First-principles data

Q: What does transition-state theory with Eckart tunneling on PBE0-D3(BJ)//ωB97X-D3(BJ) give for the gas-phase ligand exchange Zn(CH3)2 + Si2H6 → ZnH(CH3) + CH3SiH2SiH3 (remark: not checked against measurements)?
A: The log10 of the bimolecular rate constant in cm³/(molecule·s) at 100 °C (high-pressure limit) is -32.4, the log10 of the bimolecular rate constant in cm³/(molecule·s) at 200 °C (high-pressure limit) is -28.5, the log10 of the bimolecular rate constant in cm³/(molecule·s) at 300 °C (high-pressure limit) is -25.9 and the log10 of the bimolecular rate constant in cm³/(molecule·s) at 400 °C (high-pressure limit) is -24.1.

Q: What does transition-state theory on r²SCAN+rVV10 give for SiH2I2 adsorbed on a full inhibitor layer of butanethiol (bound by BuSH → C4H9S* + ½ H2; 5.6 per nm²), less one molecule per cell, on pristine (100) surface of TiN (in-plane cell area 1.78 nm², pressure of the gas 10 Pa) (remark: not checked against measurements; the reference layer relaxed to a lower form; with estimated vibrations)?
A: The log10 θ_eq of the intact molecule at 400 °C, neglecting reactions is -10.8.

Task: estimate the ωB97X-D3(BJ) result for gaseous Si(OMe)3(OEt) (name: ethoxytrimethoxysilane).
Answer: zero-point vibrational energy 5.487 eV

Q: What does LC-ωPBE-D3(BJ)/SMD//B3LYP-D4 with no outer waters give for the formation of [Ge(C2H4NO2)(OH)5]²⁻ from [Ge(OH)6]²⁻ and C2H5NO2 in aqueous solution with release of H2O (ligand, in any protonation state: glycinate) (remark: not checked against measurements, and ωB97M-V/SMD's mean absolute error on binding constants is 8.1 log units)?
A: The log K at 25 °C is 5.2.

Task: estimate the r²SCAN + Landauer transport result for Cl at the Σ3 (112)[1-10] symmetric tilt grain boundary in fcc Ir (substituting for Ir, 1.38 solute atoms per nm²) (remark: this method missed its lab check on pure metals' clean boundaries; may not be converged).
Answer: additional specific resistance due to the solute 0.053 fΩ m², AR 0.628 fΩ m², mean probability of electron backscattering at the interface 55.6 % and Landauer conductance per unit area 0.8854 ×10¹⁵ S/m²

Q: What does rev-vdW-DF2 give for the surface reaction CH3N_ads → CH2N_ads + H_ads on HfN(100), Hf/N termination (remark: not checked against measurements; the program warned about an electronic state)?
A: The reaction energy with each species adsorbed separately is 0.10 eV.

Task: estimate the B3LYP-D4/C-PCM result for the second intermediate in the aqueous cleavage of the Si-O bond of Si(OSiH3)3-OH (a cluster model of SiO2) by two HF (3 further explicit waters, etchant at 1 mol/L, its parts already together, associative path; at this point: adduct).
Answer: Si–O_LG distance (LG: leaving group) 1.863 Å, d(Si–F) of the new bond 1.724 Å and ∠(new bond, bond to LG) 178 degrees

Q: What does rev-vdW-DF2 give for the decomposition of adsorbed SiH2OC(CH3)(CHC(CH3)(O)) to adsorbed SiHOC(CH3)(CHC(CH3)(O)) and an adsorbed hydrogen atom on the silicon-terminated (011) surface of RhSi in the MnP structure (indexed with b < a < c) (remark: not checked against measurements)?
A: The reaction energy with each species adsorbed separately is -0.17 eV.